Computed values

crystal  system  functional  remark  result
H loss from cyclo[CH2CH2CH2CH2CH2CH2CHCH]* to the surface, giving cyclo[CH2CH2CH2CHCH2CH2CHCH]* + H*, on Ir(100)  -  r2SCAN+rVV10//rev-vdW-DF2  not checked against measurements  reaction energy with each species adsorbed separately -0.37 eV
the reaction SiH3CH3* → SiH2CH3* + H* on Ni/Si-terminated NiSi(010) (axes b < a < c)  -  RPBE//rev-vdW-DF2  not checked against measurements; a bond is so stretched that an adsorbate may be little more than its pieces  reaction energy with each species adsorbed separately -0.68 eV
the reaction CO2* → CO* + O* on Al/Co-terminated CoAl(110) precovered with 6.6 CO per nm²  0.91 nm² cell  optB88-vdW//rev-vdW-DF2  not checked against measurements; the layer rearranges into a higher form than its reference, and a lower one may exist  reaction energy with each species adsorbed separately -1.43 eV
otherwise H-covered InN(0001)  reaction OH* + H* → H2O(g) (recombinative desorption) at two neighbouring top atoms (In-OH and In-H), H on three top atoms in four, 1.30 nm² cell  HSE06-D3(BJ)//r2SCAN+rVV10  not checked against measurements; a structure isn't fully relaxed; its electronic state is in doubt; the surface rearranged as it relaxed  surface reaction energy excluding product desorption 0.42 eV; desorption energy of the gas-phase product 0.95 eV